Computed values

r²SCAN run on Lu2CrThO8 in P-42m, no. 111 finished: volume = 13.3 Å3/atom
r²SCAN run on LaAgO3 in R-3c, no. 167 finished: volume = 13.5 Å3/atom
r²SCAN run on LiAgIn2Te4 in I-4, no. 82 finished: volume = 33.7 Å3/atom
r²SCAN run on FeCu3Al6 in P-3m1, no. 164 finished: volume = 14.3 Å3/atom